Relaxed structures from a DFT study of AlH(acac) adsorbed on Pt(111)

They can include metastable forms and reference structures, such as a clean host or a free molecule. Learned potentials proposed many of the starting structures, and made any amorphous part.

A slab (AlC5H8O2Pt76), relaxed in rev-vdW-DF2 with the first 38 atoms held:
92
Lattice="12.1874 0 0 -6.0937 10.5546 0 0 0 25" pbc="T T F"
Pt 0 0 6
Pt 4.811 0.555 6
Pt 9.622 1.111 6
Pt 2.245 1.667 6
Pt 7.056 2.222 6
Pt -0.321 2.777 6
Pt 4.49 3.333 6
Pt 9.301 3.889 6
Pt 1.924 4.444 6
Pt 6.735 5 6
Pt -0.641 5.555 6
Pt 4.169 6.111 6
Pt -3.207 6.666 6
Pt 1.604 7.222 6
Pt 6.414 7.777 6
Pt -0.962 8.333 6
Pt 3.849 8.888 6
Pt -3.528 9.444 6
Pt 1.283 9.999 6
Pt 3.207 0.37 8.283
Pt 8.018 0.926 8.283
Pt 0.641 1.481 8.283
Pt 5.452 2.037 8.283
Pt 10.263 2.592 8.283
Pt 2.886 3.148 8.283
Pt 7.697 3.703 8.283
Pt 0.321 4.259 8.283
Pt 5.132 4.814 8.283
Pt -2.245 5.37 8.283
Pt 2.566 5.925 8.283
Pt 7.377 6.481 8.283
Pt 0 7.036 8.283
Pt 4.811 7.592 8.283
Pt -2.566 8.147 8.283
Pt 2.245 8.703 8.283
Pt -5.132 9.258 8.283
Pt -0.321 9.814 8.283
Pt 4.49 10.369 8.283
Pt 6.415 0.743 10.535
Pt 11.231 1.293 10.537
Pt 8.664 2.408 10.538
Pt 6.094 3.515 10.537
Pt -1.273 4.072 10.536
Pt 8.34 5.187 10.537
Pt 0.967 5.734 10.536
Pt -1.6 6.85 10.539
Pt -4.17 7.962 10.536
Pt 0.647 8.517 10.539
Pt 5.46 9.07 10.537
Pt -1.922 9.628 10.535
Pt 2.892 10.181 10.539
Pt 1.617 0.202 10.575
Pt 3.831 1.855 10.586
Pt 1.307 2.947 10.586
Pt 3.534 4.635 10.553
Pt 5.768 6.292 10.556
Pt 3.214 7.398 10.555
Pt 4.842 0.56 12.815
Pt 9.627 1.125 12.835
Pt 7.07 2.235 12.832
Pt -0.328 2.797 12.817
Pt 9.311 3.904 12.834
Pt 6.767 5.011 12.837
Pt -0.629 5.568 12.834
Pt -3.193 6.673 12.836
Pt 1.602 7.25 12.837
Pt 6.426 7.789 12.841
Pt -0.952 8.341 12.836
Pt 3.854 8.905 12.837
Pt -3.51 9.425 12.827
Pt 1.3 10.013 12.835
Pt 6.084 10.55 12.828
Pt 4.529 3.373 12.851
Pt 1.935 4.497 12.852
Pt 4.19 6.145 12.907
Pt 2.243 1.647 13.029
Al 3.387 4.304 14.995
C 2.187 1.506 15.262
H 1.759 0.511 15.419
H -0.476 1.393 15.717
C 3.578 1.624 15.685
C 1.315 2.596 15.688
H -2.154 10.052 15.715
O 4.156 2.757 15.768
O 1.737 3.795 15.771
H 3.938 5.584 15.77
H 5.392 0.529 15.992
H -0.729 3.157 15.993
C 4.316 0.421 16.174
C -0.066 2.302 16.177
H 4.159 0.352 17.267
H -0.009 2.141 17.269

A slab (AlC5H8O2Pt76), relaxed in rev-vdW-DF2 with the first 38 atoms held:
92
Lattice="12.1874 0 0 -6.0937 10.5546 0 0 0 25" pbc="T T F"
Pt 0 0 6
Pt 4.811 0.555 6
Pt 9.622 1.111 6
Pt 2.245 1.667 6
Pt 7.056 2.222 6
Pt -0.321 2.777 6
Pt 4.49 3.333 6
Pt 9.301 3.889 6
Pt 1.924 4.444 6
Pt 6.735 5 6
Pt -0.641 5.555 6
Pt 4.169 6.111 6
Pt -3.207 6.666 6
Pt 1.604 7.222 6
Pt 6.414 7.777 6
Pt -0.962 8.333 6
Pt 3.849 8.888 6
Pt -3.528 9.444 6
Pt 1.283 9.999 6
Pt 3.207 0.37 8.283
Pt 8.018 0.926 8.283
Pt 0.641 1.481 8.283
Pt 5.452 2.037 8.283
Pt 10.263 2.592 8.283
Pt 2.886 3.148 8.283
Pt 7.697 3.703 8.283
Pt 0.321 4.259 8.283
Pt 5.132 4.814 8.283
Pt -2.245 5.37 8.283
Pt 2.566 5.925 8.283
Pt 7.377 6.481 8.283
Pt 0 7.036 8.283
Pt 4.811 7.592 8.283
Pt -2.566 8.147 8.283
Pt 2.245 8.703 8.283
Pt -5.132 9.258 8.283
Pt -0.321 9.814 8.283
Pt 4.49 10.369 8.283
Pt 1.602 0.177 10.547
Pt 6.41 0.738 10.538
Pt 11.227 1.284 10.543
Pt 3.845 1.851 10.534
Pt 8.66 2.403 10.54
Pt 1.287 2.958 10.536
Pt 6.096 3.52 10.535
Pt -1.282 4.067 10.541
Pt 8.34 5.186 10.536
Pt 0.959 5.735 10.538
Pt -1.609 6.849 10.544
Pt -4.173 7.952 10.548
Pt 0.642 8.513 10.534
Pt -1.931 9.625 10.54
Pt 2.887 10.174 10.532
Pt 3.539 4.65 10.576
Pt 5.757 6.3 10.594
Pt 3.221 7.384 10.582
Pt 5.462 9.061 10.552
Pt -0.002 0.012 12.849
Pt 4.811 0.552 12.836
Pt 9.619 1.122 12.837
Pt 2.24 1.669 12.839
Pt 7.058 2.217 12.834
Pt -0.326 2.779 12.834
Pt 4.489 3.311 12.812
Pt 9.307 3.889 12.836
Pt 1.903 4.435 12.827
Pt 6.756 4.986 12.81
Pt -0.65 5.558 12.838
Pt 1.571 7.23 12.82
Pt -0.968 8.341 12.837
Pt 3.843 8.921 12.814
Pt -3.516 9.451 12.846
Pt 1.28 10.006 12.831
Pt -3.2 6.669 12.856
Pt 6.442 7.804 12.906
Pt 4.152 6.119 13.034
C 4.015 6.086 15.284
Al 6.639 7.691 15.305
H 3.084 5.521 15.403
H 4.237 3.426 15.633
H 1.759 7.511 15.62
C 5.204 5.358 15.691
C 3.916 7.473 15.714
H 6.028 3.389 15.839
O 6.335 5.933 15.845
O 4.946 8.203 15.902
H 2.545 9.108 15.885
C 5.103 3.923 16.093
C 2.59 8.035 16.111
H -4.422 8.344 16.2
H 4.982 3.892 17.191
H 2.487 7.911 17.205

A slab (AlC5H8O2Pt76), relaxed in rev-vdW-DF2 with the first 38 atoms held:
92
Lattice="12.1874 0 0 -6.0937 10.5546 0 0 0 25" pbc="T T F"
Pt 0 0 6
Pt 4.811 0.555 6
Pt 9.622 1.111 6
Pt 2.245 1.667 6
Pt 7.056 2.222 6
Pt -0.321 2.777 6
Pt 4.49 3.333 6
Pt 9.301 3.889 6
Pt 1.924 4.444 6
Pt 6.735 5 6
Pt -0.641 5.555 6
Pt 4.169 6.111 6
Pt -3.207 6.666 6
Pt 1.604 7.222 6
Pt 6.414 7.777 6
Pt -0.962 8.333 6
Pt 3.849 8.888 6
Pt -3.528 9.444 6
Pt 1.283 9.999 6
Pt 3.207 0.37 8.283
Pt 8.018 0.926 8.283
Pt 0.641 1.481 8.283
Pt 5.452 2.037 8.283
Pt 10.263 2.592 8.283
Pt 2.886 3.148 8.283
Pt 7.697 3.703 8.283
Pt 0.321 4.259 8.283
Pt 5.132 4.814 8.283
Pt -2.245 5.37 8.283
Pt 2.566 5.925 8.283
Pt 7.377 6.481 8.283
Pt 0 7.036 8.283
Pt 4.811 7.592 8.283
Pt -2.566 8.147 8.283
Pt 2.245 8.703 8.283
Pt -5.132 9.258 8.283
Pt -0.321 9.814 8.283
Pt 4.49 10.369 8.283
Pt 1.609 0.174 10.541
Pt 6.411 0.753 10.531
Pt 11.225 1.292 10.528
Pt 3.842 1.862 10.53
Pt 8.666 2.421 10.532
Pt 1.277 2.96 10.534
Pt 6.096 3.535 10.539
Pt 3.526 4.642 10.528
Pt 8.342 5.206 10.548
Pt 5.759 6.307 10.542
Pt 0.646 8.517 10.541
Pt 5.44 9.062 10.539
Pt 2.888 10.185 10.532
Pt -1.269 4.101 10.574
Pt 0.953 5.754 10.575
Pt -1.595 6.841 10.605
Pt 3.159 7.402 10.597
Pt -4.169 7.965 10.554
Pt -1.917 9.616 10.562
Pt 4.805 0.653 12.832
Pt 9.617 1.123 12.832
Pt 2.242 1.666 12.838
Pt 7.053 2.267 12.831
Pt -0.324 2.72 12.824
Pt 4.493 3.373 12.832
Pt 9.274 3.896 12.82
Pt 1.966 4.423 12.794
Pt 6.735 5.033 12.839
Pt 4.151 6.134 12.85
Pt 6.383 7.797 12.847
Pt -0.966 8.474 12.819
Pt 3.822 8.898 12.841
Pt 1.299 10.074 12.809
Pt 6.081 10.549 12.832
Pt -3.228 6.695 12.906
Pt -3.565 9.473 12.884
Pt -0.618 5.438 12.973
Pt 1.514 7.261 13.021
C 0.088 5.774 14.987
C 0.542 7.202 14.961
Al -2.346 7.728 15.025
O -0.516 8.116 14.966
H 0.919 5.077 15.157
H -0.481 3.282 15.736
C -1.128 5.346 15.656
H 1.929 8.627 15.803
O -2.107 6.132 15.919
H 2.463 6.924 15.931
H -3.133 8.76 15.936
H 9.948 3.554 16.001
C 1.595 7.596 15.979
C -1.23 3.949 16.181
H 1.149 7.539 16.989
H -1.077 3.988 17.274

A slab (AlC5H8O2Pt76), relaxed in rev-vdW-DF2 with the first 38 atoms held:
92
Lattice="12.1874 0 0 -6.0937 10.5546 0 0 0 25" pbc="T T F"
Pt 0 0 6
Pt 4.811 0.555 6
Pt 9.622 1.111 6
Pt 2.245 1.667 6
Pt 7.056 2.222 6
Pt -0.321 2.777 6
Pt 4.49 3.333 6
Pt 9.301 3.889 6
Pt 1.924 4.444 6
Pt 6.735 5 6
Pt -0.641 5.555 6
Pt 4.169 6.111 6
Pt -3.207 6.666 6
Pt 1.604 7.222 6
Pt 6.414 7.777 6
Pt -0.962 8.333 6
Pt 3.849 8.888 6
Pt -3.528 9.444 6
Pt 1.283 9.999 6
Pt 3.207 0.37 8.283
Pt 8.018 0.926 8.283
Pt 0.641 1.481 8.283
Pt 5.452 2.037 8.283
Pt 10.263 2.592 8.283
Pt 2.886 3.148 8.283
Pt 7.697 3.703 8.283
Pt 0.321 4.259 8.283
Pt 5.132 4.814 8.283
Pt -2.245 5.37 8.283
Pt 2.566 5.925 8.283
Pt 7.377 6.481 8.283
Pt 0 7.036 8.283
Pt 4.811 7.592 8.283
Pt -2.566 8.147 8.283
Pt 2.245 8.703 8.283
Pt -5.132 9.258 8.283
Pt -0.321 9.814 8.283
Pt 4.49 10.369 8.283
Pt 1.608 0.177 10.534
Pt 6.424 0.742 10.542
Pt 11.23 1.293 10.536
Pt 3.852 1.855 10.538
Pt 8.668 2.402 10.529
Pt 1.282 2.963 10.537
Pt 6.108 3.519 10.543
Pt 3.526 4.63 10.534
Pt 5.784 6.287 10.542
Pt 3.21 7.398 10.536
Pt 0.65 8.514 10.531
Pt 5.469 9.059 10.537
Pt -1.921 9.631 10.526
Pt 2.898 10.179 10.54
Pt -1.276 4.091 10.579
Pt 8.357 5.194 10.578
Pt 0.926 5.739 10.593
Pt -1.606 6.839 10.584
Pt -4.142 7.934 10.575
Pt 4.823 0.578 12.83
Pt 9.638 1.095 12.842
Pt 2.258 1.674 12.832
Pt 7.062 2.221 12.848
Pt -0.301 2.763 12.819
Pt 4.504 3.338 12.833
Pt 9.294 3.837 12.843
Pt 1.948 4.445 12.823
Pt 6.744 5.009 12.84
Pt 4.185 6.115 12.834
Pt 1.633 7.236 12.832
Pt 6.435 7.777 12.84
Pt -0.937 8.387 12.792
Pt 3.871 8.889 12.833
Pt -3.516 9.459 12.821
Pt 1.306 10.007 12.833
Pt -6.077 10.548 12.832
Pt -0.649 5.581 13.028
Pt -3.184 6.688 13.031
C -1.224 6.103 15.063
C -2.699 6.423 15.199
H -0.597 6.984 15.249
Al 9.049 3.719 15.269
H -2.385 8.569 15.465
C -0.674 4.887 15.638
O 8.673 5.451 15.617
O -1.376 3.833 15.842
H 1.324 5.709 15.772
H -4.061 8.001 15.76
H 1.215 3.917 15.882
C -2.998 7.752 15.87
H 8.228 2.653 16.097
C 0.731 4.867 16.149
H -2.78 7.639 16.948
H 0.688 4.917 17.252

A slab (AlC5H8O2Pt76), relaxed in rev-vdW-DF2 with the first 38 atoms held:
92
Lattice="12.1874 0 0 -6.0937 10.5546 0 0 0 25" pbc="T T F"
Pt 0 0 6
Pt 4.811 0.555 6
Pt 9.622 1.111 6
Pt 2.245 1.667 6
Pt 7.056 2.222 6
Pt -0.321 2.777 6
Pt 4.49 3.333 6
Pt 9.301 3.889 6
Pt 1.924 4.444 6
Pt 6.735 5 6
Pt -0.641 5.555 6
Pt 4.169 6.111 6
Pt -3.207 6.666 6
Pt 1.604 7.222 6
Pt 6.414 7.777 6
Pt -0.962 8.333 6
Pt 3.849 8.888 6
Pt -3.528 9.444 6
Pt 1.283 9.999 6
Pt 3.207 0.37 8.283
Pt 8.018 0.926 8.283
Pt 0.641 1.481 8.283
Pt 5.452 2.037 8.283
Pt 10.263 2.592 8.283
Pt 2.886 3.148 8.283
Pt 7.697 3.703 8.283
Pt 0.321 4.259 8.283
Pt 5.132 4.814 8.283
Pt -2.245 5.37 8.283
Pt 2.566 5.925 8.283
Pt 7.377 6.481 8.283
Pt 0 7.036 8.283
Pt 4.811 7.592 8.283
Pt -2.566 8.147 8.283
Pt 2.245 8.703 8.283
Pt -5.132 9.258 8.283
Pt -0.321 9.814 8.283
Pt 4.49 10.369 8.283
Pt 1.611 0.181 10.54
Pt 6.418 0.737 10.54
Pt 11.237 1.291 10.539
Pt 3.853 1.846 10.546
Pt 8.668 2.403 10.54
Pt 6.093 3.515 10.538
Pt -1.268 4.067 10.545
Pt 8.348 5.178 10.541
Pt 5.774 6.285 10.539
Pt -1.587 6.84 10.542
Pt 3.211 7.397 10.541
Pt -4.162 7.953 10.537
Pt 0.64 8.51 10.53
Pt 5.457 9.065 10.541
Pt -1.919 9.619 10.543
Pt 2.89 10.176 10.543
Pt 1.299 2.971 10.581
Pt 3.513 4.62 10.586
Pt 0.985 5.714 10.596
Pt 4.828 0.547 12.84
Pt 9.629 1.104 12.836
Pt 2.264 1.607 12.841
Pt 7.079 2.218 12.836
Pt -0.329 2.738 12.834
Pt 4.543 3.314 12.838
Pt 9.312 3.883 12.837
Pt 6.759 4.993 12.839
Pt 4.211 6.122 12.83
Pt -3.201 6.666 12.84
Pt 1.625 7.296 12.832
Pt 6.437 7.774 12.839
Pt -0.956 8.342 12.842
Pt 3.873 8.891 12.84
Pt -3.513 9.42 12.841
Pt 1.292 10.018 12.842
Pt -6.08 10.538 12.841
Pt -0.666 5.549 12.855
Pt 1.965 4.371 13.043
H 2.198 3.981 14.565
Al 1.068 5.893 14.761
O -0.308 5.912 15.946
O 2.255 6.6 15.952
H -2.482 7.482 16.206
H 3.368 9.033 16.285
C -0.494 6.968 16.688
C 1.891 7.591 16.71
C 0.549 7.834 17.045
C -1.904 7.208 17.107
C 2.994 8.483 17.168
H -2.342 6.275 17.49
H 3.833 7.877 17.539
H 0.315 8.703 17.657
H -1.992 8.009 17.85
H 2.67 9.2 17.93

A slab (AlC5H8O2Pt76), relaxed in rev-vdW-DF2 with the first 38 atoms held:
92
Lattice="12.1874 0 0 -6.0937 10.5546 0 0 0 25" pbc="T T F"
Pt 0 0 6
Pt 4.811 0.555 6
Pt 9.622 1.111 6
Pt 2.245 1.667 6
Pt 7.056 2.222 6
Pt -0.321 2.777 6
Pt 4.49 3.333 6
Pt 9.301 3.889 6
Pt 1.924 4.444 6
Pt 6.735 5 6
Pt -0.641 5.555 6
Pt 4.169 6.111 6
Pt -3.207 6.666 6
Pt 1.604 7.222 6
Pt 6.414 7.777 6
Pt -0.962 8.333 6
Pt 3.849 8.888 6
Pt -3.528 9.444 6
Pt 1.283 9.999 6
Pt 3.207 0.37 8.283
Pt 8.018 0.926 8.283
Pt 0.641 1.481 8.283
Pt 5.452 2.037 8.283
Pt 10.263 2.592 8.283
Pt 2.886 3.148 8.283
Pt 7.697 3.703 8.283
Pt 0.321 4.259 8.283
Pt 5.132 4.814 8.283
Pt -2.245 5.37 8.283
Pt 2.566 5.925 8.283
Pt 7.377 6.481 8.283
Pt 0 7.036 8.283
Pt 4.811 7.592 8.283
Pt -2.566 8.147 8.283
Pt 2.245 8.703 8.283
Pt -5.132 9.258 8.283
Pt -0.321 9.814 8.283
Pt 4.49 10.369 8.283
Pt 1.6 0.176 10.538
Pt 6.418 0.734 10.54
Pt 11.217 1.29 10.54
Pt 3.846 1.85 10.537
Pt 8.655 2.399 10.538
Pt 1.279 2.957 10.543
Pt 6.092 3.516 10.541
Pt -1.286 4.07 10.54
Pt 3.527 4.633 10.539
Pt 8.334 5.185 10.542
Pt 0.966 5.741 10.54
Pt 5.769 6.298 10.542
Pt -1.604 6.848 10.54
Pt -4.17 7.966 10.534
Pt 0.642 8.515 10.546
Pt -1.926 9.627 10.543
Pt 3.214 7.424 10.586
Pt 5.426 9.069 10.594
Pt 2.895 10.164 10.587
Pt 0.023 0.051 12.833
Pt 4.796 0.568 12.839
Pt 9.602 1.155 12.835
Pt 2.253 1.677 12.841
Pt 7.046 2.229 12.842
Pt -0.327 2.791 12.836
Pt 4.488 3.326 12.839
Pt 9.294 3.903 12.839
Pt 1.917 4.444 12.837
Pt 6.734 4.991 12.838
Pt -0.652 5.555 12.835
Pt 4.167 6.078 12.833
Pt -3.192 6.663 12.842
Pt 1.57 7.199 12.839
Pt 6.464 7.739 12.836
Pt -0.971 8.336 12.842
Pt -3.514 9.447 12.848
Pt 1.235 10.024 12.842
Pt 3.777 8.894 13.05
H 3.354 8.85 14.582
Al 5.551 9.011 14.754
O 6.013 10.339 15.906
O 5.86 7.693 15.973
H 2.109 1.349 16.092
H 7.82 5.875 16.324
C -5.103 10.203 16.637
C 6.927 7.745 16.717
C 1.67 0.92 17.012
C -4.603 8.948 17.014
C 7.431 6.427 17.198
H 0.929 1.648 17.373
H 6.598 5.833 17.6
H -3.695 8.91 17.613
H 2.462 0.774 17.754
H 8.227 6.527 17.945

A slab (AlC5H8O2Pt76), relaxed in rev-vdW-DF2 with the first 38 atoms held:
92
Lattice="12.1874 0 0 -6.0937 10.5546 0 0 0 25" pbc="T T F"
Pt 0 0 6
Pt 4.811 0.555 6
Pt 9.622 1.111 6
Pt 2.245 1.667 6
Pt 7.056 2.222 6
Pt -0.321 2.777 6
Pt 4.49 3.333 6
Pt 9.301 3.889 6
Pt 1.924 4.444 6
Pt 6.735 5 6
Pt -0.641 5.555 6
Pt 4.169 6.111 6
Pt -3.207 6.666 6
Pt 1.604 7.222 6
Pt 6.414 7.777 6
Pt -0.962 8.333 6
Pt 3.849 8.888 6
Pt -3.528 9.444 6
Pt 1.283 9.999 6
Pt 3.207 0.37 8.283
Pt 8.018 0.926 8.283
Pt 0.641 1.481 8.283
Pt 5.452 2.037 8.283
Pt 10.263 2.592 8.283
Pt 2.886 3.148 8.283
Pt 7.697 3.703 8.283
Pt 0.321 4.259 8.283
Pt 5.132 4.814 8.283
Pt -2.245 5.37 8.283
Pt 2.566 5.925 8.283
Pt 7.377 6.481 8.283
Pt 0 7.036 8.283
Pt 4.811 7.592 8.283
Pt -2.566 8.147 8.283
Pt 2.245 8.703 8.283
Pt -5.132 9.258 8.283
Pt -0.321 9.814 8.283
Pt 4.49 10.369 8.283
Pt 1.607 0.187 10.543
Pt 6.416 0.743 10.543
Pt 11.23 1.3 10.541
Pt 3.848 1.852 10.532
Pt 8.662 2.409 10.539
Pt 1.296 2.968 10.541
Pt 6.097 3.524 10.54
Pt -1.275 4.076 10.541
Pt 8.337 5.189 10.538
Pt 0.974 5.743 10.544
Pt -1.598 6.851 10.539
Pt -4.171 7.96 10.539
Pt 0.653 8.516 10.539
Pt 5.455 9.076 10.547
Pt -1.918 9.627 10.537
Pt 2.89 10.182 10.539
Pt 3.544 4.655 10.593
Pt 5.756 6.298 10.587
Pt 3.224 7.396 10.585
Pt 0.014 0.024 12.843
Pt 4.823 0.546 12.843
Pt 9.634 1.141 12.839
Pt 2.252 1.663 12.842
Pt 7.08 2.23 12.84
Pt -0.316 2.789 12.84
Pt 4.528 3.274 12.83
Pt 9.321 3.901 12.836
Pt 1.898 4.446 12.848
Pt 6.777 5.004 12.831
Pt -0.636 5.573 12.837
Pt -3.191 6.68 12.838
Pt 1.58 7.26 12.839
Pt 6.457 7.817 12.837
Pt -0.96 8.347 12.839
Pt 3.849 8.957 12.842
Pt -3.505 9.456 12.837
Pt 1.291 10.021 12.842
Pt 4.192 6.198 13.045
H 4.34 6.614 14.571
Al 3.65 4.512 14.758
O 2.294 4.228 15.93
O 4.939 4.02 15.952
H 0.441 2.282 16.13
H 6.469 1.815 16.241
C 2.298 3.138 16.647
C 4.755 2.96 16.683
C 3.478 2.468 16.995
C 0.952 2.636 17.044
C 6 2.273 17.131
H 0.347 3.464 17.44
H 6.715 3.011 17.519
H 3.402 1.555 17.583
H 1.004 1.816 17.769
H 5.808 1.493 17.877
